According to PBE0-D3(BJ)//ωB97X-D3(BJ), the gas-phase dissociation nPrCOOH → nPr + HOCO (parent molecule: butyric acid) (remark: not checked against measurements) has a ΔE_diss(0 K) of 3.91 eV. At the r2SCAN+rVV10 level, the reaction MoCl5 → MoCl4* + Cl* at a full inhibitor layer of aniline (bound by aniline → C6H6N* + ½ H2; 2.0 per nm²), less one molecule per cell, on clean (110) facet of W (1.48 nm² cell) shows a reacting Mo-Cl distance at the transition state of 2.91 Å, a reacting Mo-W distance at the transition state of 2.66 Å and a reacting Cl-W distance at the transition state of 2.46 Å. According to RPBE + transition-state theory with r2SCAN vibrations, Hf_Al–V_Al defect complex in HfAl3 (space group I4/mmm, no. 139) (D022 structure) (remark: the same calculation in r2SCAN missed its lab check on diffusion in compounds; its lowest form is Hf vacancy plus 2 × Hf on Al's site) has a log10 of the defect diffusion coefficient along the c axis in cm²/s at 300 °C of -18.0. At the BEEF-vdW on rescaled rev-vdW-DF2 geometries level, Si in place of one Rh atom 0.5 Å below the Si-terminated MnP-type RhSi(011) surface (axes b < a < c, Si relaxes off the site) (remark: the same calculation in rev-vdW-DF2 missed its lab check on pure metals) shows a formation energy of substitutional Si on the Rh site (referenced to the elemental solids) of 2.00 eV. According to HSE06 (relaxed in HSE06), one N atom replacing one O atom in amorphous Ga-Zn oxide (Ga:Zn atomic ratio 5:1) (at an O site originally bonded to Ga at 1.79 Å, Ga at 1.88 Å, Ga at 1.91 Å) (remark: a learned potential made the glass; not checked against measurements, and a related check on crystals missed; one site in one model) has an effective electron correlation energy (U) of 0.06 eV. At the TASK on r2SCAN+rVV10 geometries level, a polar tetragonal (P4mm) BaTiO3(001) slab between the (001) faces of two short-circuited iridium electrodes (16 cation planes thick, ending in TiO2 below and BaO above, fcc Ir strained to fit the film, abrupt single-domain model) (remark: not checked against measurements; carriers spilled into the film in r2SCAN+rVV10, so barriers and fields reflect a pinned band edge, not the interface; such voltages were far off in lab checks, mostly with the wrong sign) shows a (φn^top − φn^bottom)/e at zero displacement field of 0.35 V. At the r²SCAN level, interstitial H near the interface of SiO2 on Si(110) (3.4 Å into the Si from interface 2, bonded to 2 Si at charge +1, bonded to 1 Si at charge -1) (remark: one site in one model; a metastable level in HSE06; its depth differs with its charge; the same calculation in HSE06 missed its lab check) shows a defect level (+1/0) above EV of silicon of 0.59 eV and a defect level (0/-1) above EV of silicon of 0.74 eV. According to r²SCAN, polar orthorhombic (Pca21) ZrO2 with Nb on 3.12% of the cation sites and N on 1.56% of the anion sites (stress-free, one quasi-random Zr31NbO63N cell) has an average clamped static dielectric constant of 26.5, a static k value along the long a-axis at fixed strain of 21.9, a static relative permittivity εr along the b axis at constant strain of 28.7 and a polar-axis (c) static dielectric constant, strain-clamped of 28.9. According to r2SCAN+rVV10, a 180° domain wall on the (010) plane of Pca2_1 ZrO2 (with the tetragonal pattern reversed and the polar layers shifted by half a cell, strained across the polar axis by -1.5% along a and 0% along b) (remark: not checked against measurements) has a DW energy of 209.7 mJ/m², a barrier for the whole wall to move one step, with oxygen staying in its cation tetrahedron of 312.7 mJ/m², a threshold field Eth for barrierless rigid DW displacement at 0 K, O ions remaining in their cation tetrahedra of 14 MV/cm, a difference in polarization between the two sides of the wall, O staying in its cation tetrahedron of 112.0 μC cm⁻² and an interfacial expansion normal to the DW of 3 pm. At the transition-state theory on HSE06-D3(BJ)//r2SCAN+rVV10 level, the reaction O-H* + RuCpEt(CO)2 → O-RuEt(CO)2* + CpH (RuCpEt(CO)2 = dicarbonyl(cyclopentadienyl)(ethyl)ruthenium) at a full inhibitor layer of bis(dimethylamino)dimethylsilane (bound by SiMe2(NMe2)2 + H* → SiC4H12N* + C2H7N; 0.7 per nm²) on methylated amorphous SiO2 with 2.8 × 10¹⁴ Si-CH3/cm² and 1.4 × 10¹⁴ OH/cm² (SiOCH model) (1.45 nm² cell, gas at 10 Pa) (remark: not checked against measurements; one patch of a glass that a learned potential made; the slab may have a lower form; with estimated vibrations) shows an activation energy of the reaction from the adsorbed state, from the local Arrhenius slope at 250 °C of 1.76 eV, a log10 of the surface reaction rate constant relative to the adsorbed state, k in s⁻¹, T = 250 °C of -4.6, a base-10 logarithm of the reverse rate coefficient in s⁻¹ at 250 °C of 10.6, an Ea for desorption of the gaseous product (Arrhenius, 250 °C) of 0.74 eV, a log10(k_des/s⁻¹) of the gaseous product at 250 °C of 10.4 and a log10 of the reaction probability per surface collision at 250 °C of -17.1. According to optB88-vdW on rev-vdW-DF2 geometries, an ordered monolayer of the carboxylic acid C11H5F17O2 (R-COOH → RCOO* + ½ H2, R = 1H,1H,2H,2H-perfluorodecyl) on bare TiN(100) surface (remark: this kind of calculation missed its lab check) has a molecular areal density of lowest energy per molecule (candidates 2.8, 3.2 and 3.74) of 3.74 molecules/nm². According to r²SCAN, an In atom (bonded to 6 O; 2.75 Å from the defect) at interstitial H (charge +1; as a hydroxyl; nearest metals In at 2.5 Å, In at 2.6 Å, Ga at 2.6 Å, In at 2.6 Å and In at 2.7 Å) in non-crystalline In-Ga oxide of metal composition In:Ga = 2:1 (remark: not checked against measurements; a learned potential made the glass; without the cell's charged background, about 0.2 eV higher per unit of positive charge; with the core hole its sign may differ) has an In 1s binding energy shift in the initial-state approximation, relative to the In mean in the pristine film of -0.45 eV and an initial-state In 1s core-level shift (CLS) from the same atom's binding energy in the pristine structure of 0.13 eV.